{"compound": "TiAl on GaAs(001)", "method": "r2SCAN meta-GGA", "γ_int [J m-2]": 0.581}
{"compound": "film of cubic AgCl(100) on tetragonal TeO2(100)", "method": "r²SCAN+rVV10", "work of separation [J m-2]": 0.533, "minimum interfacial distance [Å]": 2.21, "interface dipole potential step ΔV [eV]": 0.859}
{"compound": "Au3Ti/amorphous Al2O3 interface", "method": "r2SCAN meta-GGA", "remark": "a learned potential made the glass; this method failed a lab check: effective work function on HfO₂", "effective work function (EWF) [eV]": 4.36}
{"compound": "hexagonal InGaO3(11-20) covered by cubic NiAl(110)", "method": "r²SCAN+rVV10 with HSE06 band edges", "remark": "this method failed a lab check: a barrier's change between two metals on one substrate", "electron Schottky barrier [eV]": -0.0914, "hole Schottky barrier [eV]": 3.39}
{"compound": "Pnma IrGe(001) on Pmc21 AlGaN2(100) [wurtzite (11-20)]", "method": "r²SCAN+rVV10", "minimum interfacial distance [Å]": 1.86, "interface dipole potential step ΔV [eV]": 0.175}
{"compound": "film of orthorhombic Al4CO4(110) on orthorhombic AlGaN2(010) [wurtzite (10-10)]", "method": "r²SCAN+rVV10", "work of separation [J m-2]": 1.25, "minimum interfacial distance [Å]": 1.89, "interface dipole potential step ΔV [eV]": 1.23}
{"compound": "film of cubic Mo(110) on hexagonal WC(10-10), lattice match 3", "method": "r²SCAN+rVV10", "work of separation [J m-2]": 5.87, "minimum interfacial distance [Å]": 1.99, "work function of the film minus that of the substrate [eV]": -0.725}
{"compound": "Fm-3m CaSe(100) on F-43m CuI(110), fit 2", "method": "r²SCAN+rVV10 with HSE06 band edges", "E_v(film) - E_v(substrate) [eV]": -0.770, "E_c(film) - E_c(substrate) [eV]": -0.479}
{"compound": "cubic GaAs(110)/HfO2(110) (Pca21)", "method": "r²SCAN+rVV10 with HSE06 band edges", "E_v(film) - E_v(substrate) [eV]": 3.74, "E_c(film) - E_c(substrate) [eV]": -0.994, "measured": "the interface of GaAs with HfO2: valence band offset 2 eV (GaAs's edge is the higher); the interface of HfO2 with GaAs: conduction band offset 1.9 eV (in size)"}
{"compound": "Fm-3m MgSe(100) on Ibam SiS2(110)", "method": "r²SCAN+rVV10 with HSE06 band edges", "E_v(film) - E_v(substrate) [eV]": 2.16, "E_c(film) - E_c(substrate) [eV]": 0.816}
{"compound": "orthorhombic tungsten trioxide (WO3)", "space_group": "Pnma", "method": "r2SCAN meta-GGA", "mass density [g cm⁻³]": 7.44, "formation energy with respect to competing phases [meV/atom]": 80, "atomisation energy per atom [eV atom⁻¹]": 6.36, "measured": "WO3 (P21/c): density 7.16 g/cm³, cohesive energy 2439.8 kJ/mol (atomisation enthalpy at 298 K)"}
{"compound": "film of hexagonal NbGe2(10-10) on cubic ZnSe(110)", "method": "r²SCAN+rVV10", "remark": "this method failed a lab check: work of separation", "work of separation [J m-2]": 1.14}
{"compound": "film of monoclinic ZnWO4(010) on orthorhombic PtO2(100)", "method": "r²SCAN+rVV10", "work of separation [J m-2]": 0.752, "minimum interfacial distance [Å]": 1.96, "interface dipole potential step ΔV [eV]": -1.22}
{"compound": "film of hexagonal MnAs(10-10) on cubic MgO(100)", "method": "r²SCAN+rVV10", "minimum interfacial distance [Å]": 2.92, "interface dipole potential step ΔV [eV]": 0.425}
{"compound": "rhombohedral ZnGeO3(0001)/hexagonal CdS(0001)A", "method": "r²SCAN+rVV10 with HSE06 band edges", "E_v(film) - E_v(substrate) [eV]": -1.23, "E_c(film) - E_c(substrate) [eV]": 1.04}
{"compound": "Cu(001)/TiO2-terminated SrTiO3(001)", "method": "r²SCAN+rVV10", "remark": "this method failed a lab check: a work of adhesion's change between two substrates", "work of separation [J m-2]": 1.26, "effective work of adhesion min(W_sep, 2γ_metal) [J m-2]": 1.26, "contact angle [deg]": 112}
{"compound": "film of tetragonal Sr3SiO5(101) on rhombohedral Cs2O(0001)", "method": "r²SCAN+rVV10", "work of separation [J m-2]": 0.697, "minimum interfacial distance [Å]": 2.41, "interface dipole potential step ΔV [eV]": 2.76}
{"compound": "film of tetragonal MoSi2(101) on monoclinic AlNbO4(001)", "method": "r²SCAN+rVV10", "minimum interfacial distance [Å]": 1.76, "interface dipole potential step ΔV [eV]": 1.34}
{"compound": "tetragonal SnO2(100)/monoclinic MgWO4(010)", "method": "r²SCAN+rVV10 with HSE06 band edges", "E_v(film) - E_v(substrate) [eV]": -0.263, "E_c(film) - E_c(substrate) [eV]": -2.22}
{"compound": "film of cubic ZnAl2O4(110) on tetragonal BaTiO3(110), lattice match 2", "method": "r²SCAN+rVV10", "work of separation [J m-2]": 2.83, "minimum interfacial distance [Å]": 1.82, "interface dipole potential step ΔV [eV]": 1.44}
{"compound": "film of TiSi2(010) (Cmcm) on SiO2(110) (I-42d)", "method": "r²SCAN+rVV10", "minimum interfacial distance [Å]": 1.90, "interface dipole potential step ΔV [eV]": -2.39}
{"compound": "Fm-3m LaSb(100) on Pm-3m BaSnO3(100)", "method": "r²SCAN+rVV10 with HSE06 band edges", "remark": "this method failed a lab check: a barrier's change between two metals on one substrate", "electron Schottky barrier [eV]": -0.241, "hole Schottky barrier [eV]": 2.83}
{"compound": "orthorhombic YF3(101)/cubic CaF2(111)", "method": "r²SCAN+rVV10 with HSE06 band edges", "E_v(film) - E_v(substrate) [eV]": -0.726, "E_c(film) - E_c(substrate) [eV]": 0.0950}
{"compound": "film of cubic BaF2(110) on tetragonal MgSiAs2(100), lattice match 2", "method": "r²SCAN+rVV10", "work of separation [J m-2]": 0.895, "minimum interfacial distance [Å]": 1.72, "interface dipole potential step ΔV [eV]": -2.76}